crystal	symmetry	system	method	remark	result
the asymmetric 48.2° grain boundary (5 -7 1)/(-1 -1 1) (Σ15) in L12 Al3Lu	-	-	r2SCAN	-	radius of the largest interstitial hole, to the nearest nucleus 2.43 Å
AlN(0001), with three F for every four top Al atoms	-	surface F atom (bonded to Al; 0.1 Å below the adsorbate-free surface's top heavy atom; one of 2 alike) beside reacted HCl (split into Cl (on Al) and H (on F)), coverage 1.00 per nm²	r²SCAN on r²SCAN+rVV10 geometries	the slab has an unscreened polarization field; other products may be lower	Bader charge of F (ground state) -0.86 e; Bader charge of F (with the core hole, counting its charge) -0.01 e
(Y, Nb) co-doped CaTiO3 perovskite (1 Y and 1 Nb on Ti sites per 8 f.u.)	-	most stable configuration found, fully relaxed, P1 symmetry, pseudocubic a ≤ b ≤ c	PBEsol on r²SCAN+rVV10 geometries	this method missed its lab check	optical permittivity along a 5.65; optical permittivity along b 5.61; optical permittivity along c 5.46
β-Si3N4	-	vacancy-H pair (Va_N–H_i), charge -3, spin 1/2, on the N site with 3 Si at a mean 1.74 Å, about Cs symmetry, nucleus: Si with 1 H at 1.57 Å, 3 N at 1.96 to 2.06 Å and 2 Si at 2.38 Å, with the most spin	HSE06	-	net spin on the atom (in its Voronoi cell) 0.198 electrons; net s spin on the atom (in its PAW sphere) 0.086 electrons; net p spin on the atom (in its PAW sphere) 0.034 electrons; net d spin on the atom (in its PAW sphere) 0.006 electrons
monoclinic HfO2	-	Ni at the Hf position (NiHf), spin state with total moment 2 μB for defect charge +2 and 1 μB for defect charge +1	HISS	the same atoms are lower as another defect; the host itself traps this carrier about as well; this method missed its lab check	transition level above valence band (+2/+1) 0.81 eV; transition level below conduction band (+2/+1) 5.77 eV
ZrO2 in the polar orthorhombic Pca2_1 structure with Al replacing 3.12% and Gd replacing 3.12% of the cations, charge-balanced by vacancies on 1.56% of the O sites	-	zero pressure, one Zr30AlGdO63 SQS	HSE06	not checked against measurements	lattice constant a 5.281 Å; lattice constant b 5.068 Å; lattice constant c 5.102 Å
HF-assisted H2O2 oxidation of the Si-Si bond of the Si model cluster SiH2(SiH3)-SiH3 in aqueous solution	-	one-step oxidation by 1 molar preassociated etchant with 3 added explicit waters	ωB97M-V/SMD//B3LYP-D4	this method missed its lab check	electronic energy of the reactant complex relative to the separated reactants -14.8 kJ/mol; electronic energy of the transition state relative to the separated reactants (2 Si-O bonds form, Si-Si breaks, O-O breaks and 2 H transfers) 86.2 kJ/mol; electronic energy of the product complex relative to the separated reactants -520.0 kJ/mol
NiSi	Pnma	S trapped at a vacancy of Si, S next to 6 Ni and 2 Si	RPBE on rescaled r²SCAN geometries	not checked against measurements	binding energy of interstitial S to the vacancy (positive if they attract, without zero-point energy) 3.67 eV; binding energy of interstitial S to the vacancy (positive if they attract, with zero-point energy from r2SCAN) 3.67 eV
reaction Ru(acac)3(g) + 3/4 AlH3(N(CH3)3)(g) → Ru(s) + 3/4 AlH3(g) + Hacac(g) + 19/4 C2H4(g) + 2 CO2(g) + 3/4 HCN(g)	-	Hacac: acetylacetone (enol), acac: acetylacetonate	rev-vdW-DF2	this method missed its lab check, putting depositions too far uphill	electronic reaction energy 4.88 eV; reaction free energy with each gas at 1 bar (200 °C) -1.42 eV; reaction free energy with each gas at 1 bar (300 °C) -2.60 eV; reaction free energy with each gas at 1 bar (400 °C) -3.76 eV
amorphous oxide with a metal composition of In:Ga:Zn = 3:1:1	-	O atom (neighbours Ga at 1.87 Å (which has 5 O), In at 2.13 Å (5 O), In at 2.16 Å (6 O), In at 2.51 Å (6 O)), defect-free, melt-quenched sample 2, broadened by 1 eV, energy scale aligned to the experimental peak of ZnO	LAK with a full core hole on r²SCAN geometries	such values missed their lab check; a learned potential made the glass	onset of the O K-edge absorption (where the cross-section reaches 0.25 Mb) 532.17 eV; centroid of the O K-edge absorption (over 528 to 548 eV) 538.31 eV; peak energy of the O K-edge absorption (1st of 3 peaks) 533.8 eV; peak energy of the O K-edge absorption (2nd of 3 peaks) 538.4 eV; peak energy of the O K-edge absorption (3rd of 3 peaks) 546.2 eV
4H-SiC	P63mc	interstitial Cu atom (Cu_i), 4H structure, charge state +1, defect density 1e20 cm^-3, orientationally averaged, electron-phonon scattering not included	PBEsol (partly with r²SCAN force constants) + T-matrix and Boltzmann transport	the same calculation in r2SCAN missed its lab check on dopants that give free carriers; the defect's scattering is probably a little low; from a small supercell, whose images affect the defect strongly	lattice thermal conductivity at 200 K 277 W/(m K); lattice thermal conductivity at 400 K 128 W/(m K); lattice thermal conductivity at 600 K 87.5 W/(m K)
clean Co(0001) surface	-	reaction Ru(EtCp)2 → C14H17Ru* + H* (by C-H scission; Ru(EtCp)2 = bis(ethylcyclopentadienyl)ruthenium) at a full inhibitor layer of butanal (bound by butanal → C4H7O* + ½ H2; 6.1 per nm²), less one molecule per cell,, slab cell with a surface area of 1.47 nm²	optB88-vdW//r²SCAN+rVV10	not checked against measurements; the reference layer relaxed to a lower form	transition-state energy (relative to the separated reactants) 0.94 eV; activation barrier (from the adsorbed state) 1.66 eV; shift of the transition-state energy by the inhibitor (inhibited less uninhibited surface, each at its best site) 1.39 eV; reaction energy (from the separated reactants to the adsorbed products) 0.68 eV